NaAlSiS₄ (I4̄, No. 82) was studied in r²SCAN, where its cell volume per atom equals 24 A^3/atom.

CsKO (F4̄3m, No. 216) was studied in r²SCAN, where its cell volume per atom equals 26 A^3/atom.